Computed values

| compound | system | functional | O rise (t = 49.93 fs) [Å] | O rise (t = 60.57 fs) [Å] |
|---|---|---|---|---|
| initially bare TiN(100), then modified (N replaced by O: 8.4 per nm²) | recoil ejection of O from the surface, individual trajectory of oxygen recoiling perpendicularly outward from 0.18 Å below the slab's highest atom, initial kinetic energy 9.712 eV, 5 O–Ti bonds to the surface, 0 K, 0.71 nm² cell | r2SCAN molecular dynamics | 3.56 | 4.01 |